At the r²SCAN+SOC level, orthorhombic ordered WGe0.75Si1.25 (space group Amm2) shows a D(E) averaged from about 0.4 eV below to about 0.4 eV above EF of 0.151 states/eV per atom.

According to r2SCAN meta-GGA, a neutral Li-on-Hg antisite in CsCl-type LiHg (space group Pm-3m) (32-atom cell) has a D(E) averaged from about 0.4 eV below to about 0.4 eV above EF of 0.308 states/eV per atom.

At the PBE+D3(BJ) level, a Va_{S} (q = 0) center (site 1 of 3) in trigonal ordered TiS1.5Se0.5 (space group P3m1) (24 atoms per supercell) (remark: doubtful) shows a D(E) averaged from about 0.4 eV below to about 0.4 eV above EF of 0.464 states/eV per atom.

At the PBE+D3(BJ) level, a Pb_{In} center in triclinic InSbTe3 (space group P-1) (1 out of 6) (remark: doubtful) shows a D(E) averaged from about 0.4 eV below to about 0.4 eV above EF of 0.302 states/eV per atom.

At the DFT (PBEsol) level, a Va_{Si} (q = 0) center (next to 3 Ge, 5 Mo and 2 Si) in orthorhombic GeMo3Si5 (space group Fmm2) (27 atoms per supercell) shows a D(E) averaged from about 0.4 eV below to about 0.4 eV above EF of 0.405 states/eV per atom.

At the r2SCAN meta-GGA level, a neutral Ti vacancy in HfZr2Ti2N5 (space group C2/m) (30-atom cell) shows a D(E) averaged from about 0.4 eV below to about 0.4 eV above EF of 0.253 states/eV per atom.

At the DFT (PBE) level, a Ga_{Zn} center in orthorhombic Al4PdZn (space group I222) ((100)-oriented, in-plane biaxial strain of -1.2%, 1 of 4 sites doped) shows a D(E) averaged from about 0.4 eV below to about 0.4 eV above EF of 0.337 states/eV per atom.

At the r²SCAN+D3(BJ) level, a Si_{As} center (site 2 of 3) in trigonal Al5As6In (space group P-3m1) (1 out of 18) shows a D(E) averaged from about 0.4 eV below to about 0.4 eV above EF of 0.236 states/eV per atom.

According to PBE+D3(BJ), an I_{Se} center (site 1 of 3) in trigonal MoNbSSe3 (space group P3m1) (1 out of 12) has a D(E) averaged from about 0.4 eV below to about 0.4 eV above EF of 0.353 states/eV per atom.

According to r2SCAN meta-GGA, trigonal Cu3MgS2Se2 (space group P3m1) has a D(E) averaged from about 0.4 eV below to about 0.4 eV above EF of 0.600 states/eV per atom.

At the DFT (PBE) level, a Mo_{Hf} center in tetragonal ordered Hf0.25Ti0.75 (space group P4/mmm) (1 out of 8) shows a D(E) averaged from about 0.4 eV below to about 0.4 eV above EF of 1.675 states/eV per atom.

At the DFT (PBEsol) level, orthorhombic HfO8Ti2W (space group Cmm2) shows a D(E) averaged from about 0.4 eV below to about 0.4 eV above EF of 0.417 states/eV per atom, a near-EF spin polarization of 28.39 % and a maximum spin magnetic moment on a single atom of 0.323 μB.

According to r²SCAN+D3(BJ)-ATM, monoclinic C3Hf2N3Ti4 (space group C2) has a D(E) averaged from about 0.4 eV below to about 0.4 eV above EF of 0.294 states/eV per atom.

At the DFT (PBE) level, orthorhombic BrCl2PY2 (space group Pmmm) (remark: doubtful) shows a D(E) averaged from about 0.4 eV below to about 0.4 eV above EF of 0.227 states/eV per atom.

At the r2SCAN meta-GGA level, orthorhombic BaPt2Sb6Sr (space group Amm2) shows a D(E) averaged from about 0.4 eV below to about 0.4 eV above EF of 0.457 states/eV per atom.

According to LAK, a neutral H interstitial in Al (space group Fm-3m) (27-atom cell) (remark: doubtful) has a D(E) averaged from about 0.4 eV below to about 0.4 eV above EF of 0.381 states/eV per atom.